Compound; Symmetry; Case; Functional; Remark; Result
reaction CCH2CHCC* + O* → CCHCHCC* + OH* on the Ir(100) surface; -; -; harmonic transition-state theory on rev-vdW-DF2; this method missed its lab check on barriers; "log10 of the forward rate constant in s⁻¹ (200 °C, per site at unit coverages) 0.6; log10 of the forward rate constant in s⁻¹ (300 °C, per site at unit coverages) 2.8; log10 of the forward rate constant in s⁻¹ (400 °C, per site at unit coverages) 4.4; log10 of the backward rate constant in s⁻¹ (300 °C, per site at unit coverages) 1.1"
amorphous InGaZnO4 with 6.9 OH per nm²; -; "surface O atom (bonded to Zn and Ga, and to Si of the adsorbate; 0.5 Å below the adsorbate-free surface's top heavy atom) beside intact adsorbed SiH2(NEt2)2, coverage 0.43 per nm²"; r2SCAN on r2SCAN+rVV10 geometries; "one small patch, and a learned potential made the glass; the surface is metastable, as it has a lower form; at best metastable, as a reacted form is lower; a bond of the surface opens"; "Bader charge of O (ground state) -1.45 e; Bader charge of O (with the core hole, counting its charge) -0.88 e"
gaseous Rh(OH)3F3; -; -; ωB97X-D3(BJ); -; dipole moment 2.60 D
Ni2Si; Pnma; Re migration by the vacancy mechanism, on Ni's site, paired with a vacancy of Ni, axes b < a < c; RPBE on r2SCAN geometries; the same calculation in r2SCAN missed its lab check; activation energy of diffusion at a fixed vacancy concentration 1.56 eV